With DFT-PBE, we obtain for monoclinic Pt₃IrSi₄ [#6] (+3% biaxial strain in the (001) plane) a longest center-to-vertex distance in the Pt coordination polyhedron of 2.953 Å and a strain component in the direction normal to (001) of -2.549 %.

With DFT-PBE, we obtain for Ru5Pt3 [Pmm2] (-2% uniaxial strain along [100]) a longest center-to-vertex distance in the Pt coordination polyhedron of 2.881 Å and a mean strain normal to the load axis of 0.566 %.

Calculations on monoclinic TiCo₂PtSi₄ [#6] (-3% uniaxial strain along [100]) with DFT-PBE yield a longest center-to-vertex distance in the Pt coordination polyhedron of 2.901 Å and a mean strain normal to the load axis of 1.664 %.

With DFT-PBE, we obtain for monoclinic PtNiGeSi [#6] (-1% biaxial strain in the (010) plane) a longest center-to-vertex distance in the Pt coordination polyhedron of 2.957 Å and a strain component in the direction normal to (010) of 1.232 %.

With DFT-PBEsol, we obtain for monoclinic Pt₂Ni₂GeSi₃ [#6] (-0.8% biaxial strain in the (001) plane) a longest center-to-vertex distance in the Pt coordination polyhedron of 2.942 Å and a strain component in the direction normal to (001) of 0.900 %.

With DFT-PBE, we obtain for orthorhombic CoPtNi [#44] (-2% biaxial strain in the (001) plane) a longest center-to-vertex distance in the Pt coordination polyhedron of 2.616 Å and a strain component in the direction normal to (001) of 1.844 %.

Calculations on monoclinic Co₂PtNiGe₈ [#12] (+1.6% biaxial strain in the (001) plane) with DFT-r2SCAN yield a longest center-to-vertex distance in the Pt coordination polyhedron of 2.634 Å and a strain component in the direction normal to (001) of -1.716 %.

Calculations on PtNiSi2 [Pmn21] (-0.8% biaxial strain in the (100) plane) with DFT-PBE yield a longest center-to-vertex distance in the Pt coordination polyhedron of 2.829 Å and a strain component in the direction normal to (100) of 1.002 %.

With DFT-PBE, we obtain for orthorhombic platinum digermanide [#58] (-0.5% biaxial strain in the (100) plane) a longest center-to-vertex distance in the Pt coordination polyhedron of 2.571 Å and a strain component in the direction normal to (100) of 0.478 %.

Calculations on orthorhombic Ru₁₁Pt [#25] (+1.5% uniaxial strain along [100]) with DFT-r2SCAN yield a longest center-to-vertex distance in the Pt coordination polyhedron of 2.749 Å and a mean strain normal to the load axis of -0.375 %.

With DFT-PBE, we obtain for monoclinic Pd₂PtCo₃O₆ [#12] (at 5 GPa) a longest center-to-vertex distance in the Pt coordination polyhedron of 1.992 Å and a ΔV/V of -2.285 %.

Calculations on Fe9Pt2Ge [Cmmm] with DFT-PBE yield a longest center-to-vertex distance in the Pt coordination polyhedron of 2.660 Å.

Calculations on orthorhombic IrPtO₄ [#47] (-1% biaxial strain in the (001) plane) with DFT-PBE yield a longest center-to-vertex distance in the Pt coordination polyhedron of 2.020 Å and a strain component in the direction normal to (001) of 0.577 %.

With DFT-r2SCAN, we obtain for CoPt2NiSi4 [Pm] (-1% biaxial strain in the (010) plane) a longest center-to-vertex distance in the Pt coordination polyhedron of 2.905 Å and a strain component in the direction normal to (010) of 1.267 %.

Calculations on monoclinic PtNiGe₂ [#11] (+0.75% biaxial strain in the (001) plane) with DFT-PBEsol yield a longest center-to-vertex distance in the Pt coordination polyhedron of 2.945 Å and a strain component in the direction normal to (001) of -0.859 %.

With DFT-PBEsol, we obtain for monoclinic CoPtSi₂ [#6] (at 3 GPa) a longest center-to-vertex distance in the Pt coordination polyhedron of 2.925 Å and a ΔV/V of -1.384 %.